Calculated properties

DFT (PBEsol) predicts that InGaScP3 (P63mc) (on the lattice of InGaAlP3) has a theoretical band gap of 0.83 eV. HSE06+D3(BJ) gives RbTaOIBr3 (P1) a theoretical band gap of 2.25 eV. r2SCAN+SOC predicts that Mg2 Pd3 Y1 (P4/mmm, no. 123) has a formation energy of -0.75 eV/atom. PET-OMat-S (machine-learned potential) predicts that La1 O2 (C2/m, no. 12) has a volume of 15.7 Å³/atom. DFT (PBEsol) predicts that Al3 Ge3 Ni4 Pt2 (I4/mmm, no. 139) has a volume of 12.9 Å³/atom. AM05 predicts that SrCaS2 (R-3m) (+3% biaxial strain in the (10-10) plane, other dimensions held) has an energy relative to the unstrained cell of 17.40 meV/atom and a mean in-plane stress, positive in tension of 3.485 GPa. DFT (r2SCAN) gives Ta3NbW2Cu2 (Pmm2) an electron-phonon coupling constant λ of 0.772 and an electrons' mean free path at 300 K of 3.459 nm. PBEsol+D3(BJ)+SOC predicts that Ac2 H4 S2 Sr1 (I4/mmm, no. 139) has a bulk modulus of 70 GPa. hybrid DFT (HSE06) gives La1 Pt2 Y1 (Amm2, no. 38) (+0.8% biaxial strain parallel to (001)) a lowest optical phonon at the zone centre (negative if imaginary) of 65.20 cm⁻¹. PET-OMat-S (machine-learned potential) gives Hf4 N1 (Cmmm, no. 65) a formation energy of -0.73 eV/atom. hybrid DFT (HSE06) gives SrLa2O4 (Fd-3m) a theoretical smallest direct gap of 5.143 eV. hybrid DFT (HSE06) predicts that CaY2AlO (P4/mmm) has a lowest optical phonon at the zone centre (negative if imaginary) of 135.9 cm⁻¹. PET-OMat-S (machine-learned potential) gives Zr3Sc2Zn (P4/mmm) (remark: without LO-TO splitting) a highest zone-center phonon of 183 cm-1. DFT (PBEsol) gives Bi1 Ca1 Mg1 (I4/mmm, no. 139) a volume of 27.6 Å³/atom. DFT (r2SCAN) predicts that In1 Ni1 Sn1 (Ima2, no. 46) (remark: doubtful) has a density of states within about 0.2 eV of the Fermi level of 0.477 states/eV per atom. DFT (PBEsol) gives rhombohedral Al4C3 (R-3m) (+3.6% shear strain between [0001] and [11-20]) a static dielectric constant of 17.5.